* NiAs-type magnesium selenide, (21-30) surface plane: r2SCAN surface energy γ 0.67 J/m^2
* LaIr<sub>3</sub>SiB in P-6m2, #187, (11-22) surface plane: r2SCAN surface energy γ 1.61 J/m^2
* BaPb<sub>2</sub>F<sub>6</sub> (barium lead fluoride) in Immm, #71: r²SCAN+rVV10 density 6.87 g/cc, decomposition energy ΔE<sub>d</sub> (compound minus competing phases) 12 meV atom⁻¹, cohesive energy per atom 4.62 eV/atom
* Ra<sub>4</sub>Re<sub>6</sub>O<sub>19</sub> (radium rhenium oxide) in I23, #197: HSE06 computed energy band gap 0.00 eV
* Mg<sub>17</sub>Cd<sub>22</sub>Sb<sub>5</sub>N<sub>6</sub> in P4/mmm, #123: r2SCAN volume per atom 18.5 Å³ per atom
* Li-Ag compound LiAg<sub>4</sub> in I4/m, #87: r2SCAN total magnetic moment per atom 0.00 μB/atom
* Nb3GaC in Cmcm, (011) surface: r2SCAN surface energy γ 2.54 J/m^2
* LiZnGaO<sub>3</sub> (lithium zinc gallium oxide) in C222, #21: a calculation of effective masses (r²SCAN on HSE06's structure, without spin-orbit coupling) absolute CBM offset between spin channels 0.00 eV, energy of the next band above the CBM at the same k-point, relative to the CBM 3.63 eV, minimum energy spacing between the highest and second-highest valence bands near the band edge 0.02 eV, minimum eigenvalue of the hole effective-mass tensor 2.00 m_0, m<sub>h</sub>* along the heaviest direction 3.56 m_0, abs(E<sub>v</sub>↑ − E<sub>v</sub>↓) 0.00 eV